Simulation summary

r2SCAN predicts that monoclinic RuGa in C2/m, No. 12 has a mean Ru Bader volume of 16.1 Å³ and a mean Ga Bader volume of 11.6 Å³.

r2SCAN+rVV10 gives C8H7O9Tb in P-1 a mean Tb Bader volume of 13.2 Å³, a mean H Bader volume of 4.0 Å³, a mean C Bader volume of 6.2 Å³ and a mean O Bader volume of 15.0 Å³.